Calculated properties

Task: estimate the G0W0@ωB97X-D3(BJ)//ωB97X-D3(BJ) result for gaseous Si(SiCl3)Cl (name: chloro(trichlorosilyl)silicon) (remark: not checked against measurements).
Answer: E_B of occupied level 10 (numbered from the HOMO, degenerate levels grouped) 25.5 eV and E_B of occupied level 11 (numbered from the HOMO, degenerate levels grouped) 26.4 eV

Task: estimate the G0W0@ωB97X-D3(BJ)//ωB97X-D3(BJ) result for gaseous SiF3(OMe) (name: trifluoro(methoxy)silane) (remark: not checked against measurements).
Answer: E_B of occupied level 10 (numbered from the HOMO, degenerate levels grouped) 20.4 eV, E_B of occupied level 11 (numbered from the HOMO, degenerate levels grouped) 23.8 eV, E_B of occupied level 12 (numbered from the HOMO, degenerate levels grouped) 32.5 eV, E_B of occupied level 13 (numbered from the HOMO, degenerate levels grouped) 37.9 eV and E_B of occupied level 14 (numbered from the HOMO, degenerate levels grouped) 38.7 eV